DFT results

CsRb2LaI6 in R3 | r2SCAN+rVV10 | mean Bader basin volume (Cs) 40.6 Å³ | mean Bader basin volume (Rb) 30.5 Å³ | mean Bader basin volume (La) 23.4 Å³ | mean Bader basin volume (I) 59.5 Å³
NaSr3TaO6 in R-3c | r2SCAN meta-GGA | mean Bader basin volume (Na) 8.1 Å³ | mean Bader basin volume (Sr) 16.9 Å³ | mean Bader basin volume (Ta) 8.8 Å³ | mean Bader basin volume (O) 15.4 Å³